Calculated properties

## low-density amorphous structure of InGaZnO<sub>4</sub> at 4.75 grams per cubic centimetre, Ga atom (with a share of the trapped electrons; neighbours O at 1.89, 1.90 and 2.03 Å; nearest metal In at 2.71 Å; 2.91 Å from the defect) at an O vacancy holding one H (charge -1; as H on metal; the missing O was bonded to 2 Ga and 1 Zn; nearest metals Zn at 1.7 Å, Ga at 1.7 Å, Ga at 2.9 Å, Ga at 3.5 Å and In at 3.8 Å)
HSE06 ΔSCF on r²SCAN geometries results
remark: not checked against measurements; a learned potential made the glass; metals trap two of the electrons, and in HSE06 such forms are almost never as stable as charge +1; without the cell's charged background, about 0.2 eV higher per unit of positive charge
Ga 2p BE shift vs. mean Ga BE of the defect-free film: -0.70 eV